Simulation summary

ferroelectric o-phase (Pca21) Hf0.5Zr0.5O2 (001) layer between two grounded Mo (110) contacts, 8 cation planes thick, ordered alloy, bcc Mo strained to fit the film, single domain, polarization counted from cubic fluorite, with In in place of all the outermost cations and 1/2 O removed for each outermost cation at its top interface, polarized away from the top interface
functional: LDA on r2SCAN+rVV10 geometries
remark: not checked against measurements; an interface reacted
internal electric field along the film normal (positive along the polarization): -10.0 MV/cm

a shorted capacitor of polar (Pca21) Hf0.5Zr0.5O2 (001) between W(110) electrodes, 8 cation planes thick, ordered alloy, bcc W strained to fit the film, abrupt single-domain model, polarization counted from cubic fluorite, with 1 O added for each outermost cation at its top interface, polarized away from the top interface
functional: TASK on r2SCAN+rVV10 geometries
remark: not checked against measurements
internal electric field along the film normal (positive along the polarization): -0.4 MV/cm